Calculated properties

Formula & Case & Functional & Remark & Result \\
\hline
Ge(110), with one H on each top Ge atom & etch step (*Ge)(*GeH)2GeH + HBr(g) → (*GeH)2GeHBr + *GeH (HBr breaking the Ge-Ge back bond), 1.36 nm² cell & r2SCAN+rVV10 & this method missed its lab check on barriers & E$_{a}$ (from the adsorbed state) 1.93 eV; transition-state energy minus the sum of the isolated reactant energies 1.78 eV; reverse activation barrier 1.99 eV; overall activation energy (maximum energy increase from any state to any subsequent state) 1.93 eV \\
α-cristobalite SiO$_{2}$(101) with a single-silanol surface concentration of 4.9 × 10¹⁴ cm⁻² & reaction O-Ge(OEt)3* + NH3 → O-Ge(NH2)(OEt)2* + EtOH (co-reactant's ligand exchange; following O-H* + Ge(OEt)4 → O-Ge(OEt)3* + EtOH; the grafted Ge is bonded to one O of the surface), in-plane supercell area of 1.63 nm² & HSE06-D3(BJ)//r2SCAN+rVV10 with a CCSD(T) cluster correction & r2SCAN+rVV10 missed its lab check on barriers; a higher saddle may lie on the way & activation energy E$_{a}$ measured from the adsorbed state 1.05 eV; energy of the activated complex with the isolated reactants taken as zero 0.31 eV; reverse activation energy relative to the adsorbed products 0.59 eV; overall E$_{a}$ (max. rise from any state to a later state, incl. desorption) 1.28 eV \\
(0001) surface of β-Si$_{3}$N$_{4}$ covered with NH$_{2}$ (6.0 nm⁻²) and NH (6.0 nm⁻²) & reaction N-H* + Si2H6 → N-SiH2(SiH3)* + H2 (first ligand exchange), in-plane supercell area of 1.50 nm² & HSE06-D3(BJ)//r2SCAN+rVV10 with a CCSD(T) cluster correction & r2SCAN+rVV10 missed its lab check on barriers & activation energy E$_{a}$ measured from the adsorbed state 1.63 eV; energy of the activated complex with the isolated reactants taken as zero 1.21 eV; reverse activation energy relative to the adsorbed products 2.03 eV; overall E$_{a}$ (max. rise from any state to a later state, incl. desorption) 1.63 eV \\
bare InN(000-1)-2×2 surface with In adatoms & reaction Ga(C2H5)3(g) → Ga(C2H5)2* + C2H5* (dissociative adsorption; Ga(C2H5)2 goes to the N rest atom and C2H5 to the In adatom) at an adatom and the nearest rest atom (bare In and bare N), A = 1.30 nm² per surface cell & r2SCAN+rVV10 & this method missed its lab check on barriers; a barrierless path may exist; a lower path may exist & E$_{a}$ from the adsorbed state 0.04 eV; ΔE‡ measured from the infinitely separated reactants -2.51 eV; barrier for the reverse reaction 0.94 eV \\
Si(100)-(2×1), with one I on each dimer atom & etch step F(g) → F (on its neighbour Si), with none of the surface's bonds parted (the first reaction of F• near the Si-Si dimer bond of (*Si)2(*SiI)SiI), 1.18 nm² cell & RPBE//r2SCAN+rVV10 & r2SCAN+rVV10 missed its lab check on barriers; a barrierless path may exist; a higher saddle may lie on the way; another bond may react more easily; includes the strain of a crowded layer; its electronic state is in doubt; semilocal DFT tends to lower or remove radicals' barriers; the etchant has already bound at the start; the path was followed in a higher electronic state; the saddle may be that of another motion & reaction barrier with respect to the path's starting point 0.24 eV \\
adsorbate-free Cu(111) & reaction SiH3(NiPr2) → SiH3* + NiPr2* (dissociative adsorption), A = 0.88 nm² per surface cell & rev-vdW-DF2//r2SCAN+rVV10 & r2SCAN+rVV10 missed its lab check on barriers & E$_{a}$ from the adsorbed state 1.21 eV; ΔE‡ measured from the infinitely separated reactants 0.53 eV; barrier for the reverse reaction 0.61 eV; overall activation energy, largest rise from any state to a later one 1.21 eV \\
adsorbate-free amorphous Al$_{2}$O$_{3}$ & etch step CF4(g) → CF3 (on 1 Al and 1 O) + F (on 1 Al) (CF4 breaking its C-F bond), simulation cell of 1.11 nm² & RPBE//r2SCAN+rVV10 & not checked against measurements; one patch of a glass that a learned potential made & E$_{a}$ (from the adsorbed state) 1.46 eV; transition-state energy minus the sum of the isolated reactant energies 1.57 eV; reverse activation barrier 3.26 eV; overall activation energy (maximum energy increase from any state to any subsequent state) 1.57 eV \\
H-covered GaP(001)-2×2 & reaction Zn(C2H5)2(g) + H* → ZnC2H5* + C2H6(g) (exchange with a surface group; the molecule's C atom bonds to the surface group's H atom, and the rest of the molecule stays on the surface) at a surface P atom, one H on each dimer, 1.18 nm² cell & RPBE//r2SCAN+rVV10 & not checked against measurements & activation energy E$_{a}$ measured from the adsorbed state 0.71 eV; energy of the activated complex with the isolated reactants taken as zero 1.18 eV; reverse activation energy relative to the adsorbed products 1.88 eV; overall E$_{a}$ (max. rise from any state to a later state, incl. desorption) 1.18 eV \\